PET-OMAD-S (machine-learned potential) predicts that a neutral H interstitial defect (H<sub>i</sub>) in Zr<sub>5</sub>Ge<sub>3</sub> in Fmmm (32-atom cell, Ge-rich) has an E<sub>form</sub> of -1.20 eV.
optB86b-vdW predicts that a neutral B vacancy (site 2 of 3) in ScAl2B3N6 in Cm (36-atom cell, from the pure elements) (remark: doubtful: it includes the strain energy of another functional's geometry) has an E<sub>form</sub> of 4.66 eV.
LAK predicts that a neutral Li interstitial defect (Li<sub>i</sub>) in SnSi<sub>2</sub>N<sub>4</sub> in Cc (28-atom cell, from the pure elements) (remark: doubtful: it includes the strain energy of another functional's geometry) has an E<sub>form</sub> of 2.07 eV.
r2SCAN+SOC predicts that a neutral missing Au atom (VAu) in AlAuS<sub>2</sub> in R-3m (64-atom cell, from the pure elements) (remark: doubtful: it includes the strain energy of another functional's geometry) has an E<sub>form</sub> of 1.19 eV.